DFT results

α-moly disilicide [No. 139], r2SCAN structure
functional: LAK + Boltzmann transport with a constant mean free path
remark: the same calculation in r2SCAN missed its lab check
apparent Hall density at T = 295 K based on the magnitude of the average R_H: 0.986 ×10²² cm⁻³
295 K Hall mobility per nm of MFP: 0.957 cm2/V·s

CsC8 (caesium graphite) [No. 191], r2SCAN structure
functional: HSE06 + Boltzmann transport with a constant mean free path
remark: the same calculation in r2SCAN missed its lab check; so anisotropic that a polycrystal's value can lie far from the mean
apparent Hall density at T = 295 K based on the magnitude of the average R_H: 2.00 ×10²² cm⁻³
295 K Hall mobility per nm of MFP: 1.36 cm2/V·s

ScPtIn [No. 189], r2SCAN structure
functional: r2SCAN + Boltzmann transport with a constant mean free path
remark: this method missed its lab check; so anisotropic that a polycrystal's value can lie far from the mean
apparent Hall density at T = 295 K based on the magnitude of the average R_H: 1.40 ×10²² cm⁻³
295 K Hall mobility per nm of MFP: 2.96 cm2/V·s

AuTlSb [Pna21], r2SCAN structure, axes c < a < b
functional: LAK + Boltzmann transport with a constant mean free path
remark: the same calculation in r2SCAN missed its lab check; without dispersion, so weakly bound layers or chains may lie too far apart; so anisotropic that a polycrystal's value can lie far from the mean
apparent Hall density at T = 295 K based on the magnitude of the average R_H: 0.253 ×10²² cm⁻³
295 K Hall mobility per nm of MFP: 3.26 cm2/V·s

TiPdSi [Pnma], r2SCAN structure, axes b < a < c
functional: r2SCAN + Boltzmann transport with a constant mean free path
remark: this method missed its lab check
apparent Hall density at T = 295 K based on the magnitude of the average R_H: 0.127 ×10²² cm⁻³
295 K Hall mobility per nm of MFP: 4.64 cm2/V·s

Nb3Sb [Pm-3n], r2SCAN structure
functional: r2SCAN with spin–orbit coupling + Boltzmann transport with a constant mean free path
remark: the same calculation in r2SCAN missed its lab check; the mean Hall coefficient's sign depends on the scattering that is assumed
apparent Hall density at T = 295 K based on the magnitude of the average R_H: 1.17 ×10²² cm⁻³
295 K Hall mobility per nm of MFP: 1.59 cm2/V·s

Chevrel-phase YMo6S8, r2SCAN structure
functional: r2SCAN + Boltzmann transport with a constant mean free path
remark: this method missed its lab check; so anisotropic that a polycrystal's value can lie far from the mean
apparent Hall density at T = 295 K based on the magnitude of the average R_H: 0.349 ×10²² cm⁻³
295 K Hall mobility per nm of MFP: 3.76 cm2/V·s

Ir2ZnB2 [No. 139], r2SCAN structure
functional: HSE06 + Boltzmann transport with a constant mean free path
remark: the same calculation in r2SCAN missed its lab check; so anisotropic that a polycrystal's value can lie far from the mean
apparent Hall density at T = 295 K based on the magnitude of the average R_H: 0.214 ×10²² cm⁻³
295 K Hall mobility per nm of MFP: 6.59 cm2/V·s

CaCu5-type SrCu5, r2SCAN structure
functional: r2SCAN + Boltzmann transport with a constant mean free path
remark: this method missed its lab check
apparent Hall density at T = 295 K based on the magnitude of the average R_H: 5.13 ×10²² cm⁻³
295 K Hall mobility per nm of MFP: 1.13 cm2/V·s

BaZn5 [No. 63], r2SCAN structure, axes c < b < a
functional: LAK + Boltzmann transport with a constant mean free path
remark: the same calculation in r2SCAN missed its lab check
apparent Hall density at T = 295 K based on the magnitude of the average R_H: 1.74 ×10²² cm⁻³
295 K Hall mobility per nm of MFP: 1.84 cm2/V·s

Ta5Sb4 [No. 87], r2SCAN structure
functional: HSE06 + Boltzmann transport with a constant mean free path
remark: the same calculation in r2SCAN missed its lab check
apparent Hall density at T = 295 K based on the magnitude of the average R_H: 1.27 ×10²² cm⁻³
295 K Hall mobility per nm of MFP: 1.91 cm2/V·s

Al2NiSc [Cmcm], r2SCAN structure, axes a < c < b
functional: LAK + Boltzmann transport with a constant mean free path
remark: the same calculation in r2SCAN missed its lab check; so anisotropic that a polycrystal's value can lie far from the mean
apparent Hall density at T = 295 K based on the magnitude of the average R_H: 2.81 ×10²² cm⁻³
295 K Hall mobility per nm of MFP: 1.40 cm2/V·s

spinel CuRh2S4 [Fd-3m], r2SCAN structure
functional: LAK + Boltzmann transport with a constant mean free path
remark: the same calculation in r2SCAN missed its lab check; the mean Hall coefficient's sign depends on the scattering that is assumed
apparent Hall density at T = 295 K based on the magnitude of the average R_H: 32.9 ×10²² cm⁻³
295 K Hall mobility per nm of MFP: 0.0733 cm2/V·s

La3In4Ge [No. 140], r2SCAN structure
functional: HSE06 + Boltzmann transport with a constant mean free path
remark: the same calculation in r2SCAN missed its lab check; the mean Hall coefficient's sign depends on the scattering that is assumed
apparent Hall density at T = 295 K based on the magnitude of the average R_H: 13.3 ×10²² cm⁻³
295 K Hall mobility per nm of MFP: 0.157 cm2/V·s

Zr5Sn3Se [P63/mcm], r2SCAN structure
functional: r2SCAN with spin–orbit coupling + Boltzmann transport with a constant mean free path
remark: the same calculation in r2SCAN missed its lab check; the mean Hall coefficient's sign depends on the scattering that is assumed; so anisotropic that a polycrystal's value can lie far from the mean
apparent Hall density at T = 295 K based on the magnitude of the average R_H: 2.92 ×10²² cm⁻³
295 K Hall mobility per nm of MFP: 0.581 cm2/V·s

LiMgAuSn [No. 216], r2SCAN structure
functional: HSE06 + Boltzmann transport with a constant mean free path
remark: the same calculation in r2SCAN missed its lab check; the lattice has imaginary phonons at 295 K in one or more functionals
apparent Hall density at T = 295 K based on the magnitude of the average R_H: 4.00 ×10²² cm⁻³
295 K Hall mobility per nm of MFP: 0.518 cm2/V·s

LaTe3 (lanthanum tritelluride) [No. 63], r2SCAN structure, axes a < c < b
functional: r2SCAN with spin–orbit coupling + Boltzmann transport with a constant mean free path
remark: the same calculation in r2SCAN missed its lab check; without dispersion, so weakly bound layers or chains may lie too far apart; may not be converged; so anisotropic that a polycrystal's value can lie far from the mean; numerically unsure, as it hardly conducts in one direction
apparent Hall density at T = 295 K based on the magnitude of the average R_H: 0.836 ×10²² cm⁻³

La2Ni2In [No. 127], r2SCAN structure
functional: HSE06 + Boltzmann transport with a constant mean free path
remark: the same calculation in r2SCAN missed its lab check; the mean Hall coefficient's sign depends on the scattering that is assumed
apparent Hall density at T = 295 K based on the magnitude of the average R_H: 2.72 ×10²² cm⁻³
295 K Hall mobility per nm of MFP: 1.37 cm2/V·s

V (vanadium metal) [No. 229], r2SCAN structure
functional: PBEsol + Boltzmann transport with a constant mean free path
remark: the same calculation in r2SCAN missed its lab check
apparent Hall density at T = 295 K based on the magnitude of the average R_H: 9.10 ×10²² cm⁻³
295 K Hall mobility per nm of MFP: 1.99 cm2/V·s

B2 CuZn, r2SCAN structure
functional: LAK + Boltzmann transport with a constant mean free path
remark: the same calculation in r2SCAN missed its lab check
apparent Hall density at T = 295 K based on the magnitude of the average R_H: 13.2 ×10²² cm⁻³
295 K Hall mobility per nm of MFP: 0.658 cm2/V·s

Lu5Ir3 [No. 193], r2SCAN structure
functional: r2SCAN with spin–orbit coupling + Boltzmann transport with a constant mean free path
remark: the same calculation in r2SCAN missed its lab check; the mean Hall coefficient's sign depends on the scattering that is assumed; may not be converged
apparent Hall density at T = 295 K based on the magnitude of the average R_H: 7.96 ×10²² cm⁻³
295 K Hall mobility per nm of MFP: 0.222 cm2/V·s

Zr2PbC MAX phase, r2SCAN structure
functional: HSE06 + Boltzmann transport with a constant mean free path
remark: the same calculation in r2SCAN missed its lab check; so anisotropic that a polycrystal's value can lie far from the mean
apparent Hall density at T = 295 K based on the magnitude of the average R_H: 2.25 ×10²² cm⁻³
295 K Hall mobility per nm of MFP: 1.97 cm2/V·s

Cu3P (tricopper phosphide) [No. 185], r2SCAN structure
functional: HSE06 + Boltzmann transport with a constant mean free path
remark: the same calculation in r2SCAN missed its lab check
apparent Hall density at T = 295 K based on the magnitude of the average R_H: 0.0818 ×10²² cm⁻³
295 K Hall mobility per nm of MFP: 9.01 cm2/V·s

B2 HfRu [No. 221], r2SCAN structure
functional: HSE06 + Boltzmann transport with a constant mean free path
remark: the same calculation in r2SCAN missed its lab check
apparent Hall density at T = 295 K based on the magnitude of the average R_H: 1.22 ×10²² cm⁻³
295 K Hall mobility per nm of MFP: 1.90 cm2/V·s

LaRhSn [No. 189], r2SCAN structure
functional: PBEsol + Boltzmann transport with a constant mean free path
remark: the same calculation in r2SCAN missed its lab check
apparent Hall density at T = 295 K based on the magnitude of the average R_H: 3.91 ×10²² cm⁻³
295 K Hall mobility per nm of MFP: 0.770 cm2/V·s

TiB (titanium monoboride) [No. 62], r2SCAN structure, axes b < c < a
functional: HSE06 + Boltzmann transport with a constant mean free path
remark: the same calculation in r2SCAN missed its lab check; so anisotropic that a polycrystal's value can lie far from the mean
apparent Hall density at T = 295 K based on the magnitude of the average R_H: 8.02 ×10²² cm⁻³
295 K Hall mobility per nm of MFP: 0.726 cm2/V·s

L12 scandium trialuminide, r2SCAN structure
functional: PBEsol + Boltzmann transport with a constant mean free path
remark: the same calculation in r2SCAN missed its lab check
apparent Hall density at T = 295 K based on the magnitude of the average R_H: 19.7 ×10²² cm⁻³
295 K Hall mobility per nm of MFP: 0.242 cm2/V·s

HfNi4As2 [No. 136], r2SCAN structure
functional: r2SCAN with spin–orbit coupling + Boltzmann transport with a constant mean free path
remark: the same calculation in r2SCAN missed its lab check
apparent Hall density at T = 295 K based on the magnitude of the average R_H: 17.9 ×10²² cm⁻³
295 K Hall mobility per nm of MFP: 0.278 cm2/V·s

HfIr3B4 [No. 176], r2SCAN structure
functional: r2SCAN with spin–orbit coupling + Boltzmann transport with a constant mean free path
remark: the same calculation in r2SCAN missed its lab check; so anisotropic that a polycrystal's value can lie far from the mean
apparent Hall density at T = 295 K based on the magnitude of the average R_H: 1.13 ×10²² cm⁻³
295 K Hall mobility per nm of MFP: 2.60 cm2/V·s

Pt2In3 [No. 164], r2SCAN structure
functional: r2SCAN + Boltzmann transport with a constant mean free path
remark: this method missed its lab check
apparent Hall density at T = 295 K based on the magnitude of the average R_H: 1.33 ×10²² cm⁻³
295 K Hall mobility per nm of MFP: 2.54 cm2/V·s

La3Nb2N6 [No. 139], r2SCAN structure
functional: r2SCAN + Boltzmann transport with a constant mean free path
remark: this method missed its lab check; so anisotropic that a polycrystal's value can lie far from the mean; numerically unsure, as it hardly conducts in one direction
apparent Hall density at T = 295 K based on the magnitude of the average R_H: 0.306 ×10²² cm⁻³

rubidium-intercalated graphite (RbC8), r2SCAN structure, axes a < b < c
functional: LAK + Boltzmann transport with a constant mean free path
remark: the same calculation in r2SCAN missed its lab check; so anisotropic that a polycrystal's value can lie far from the mean
apparent Hall density at T = 295 K based on the magnitude of the average R_H: 2.31 ×10²² cm⁻³
295 K Hall mobility per nm of MFP: 1.19 cm2/V·s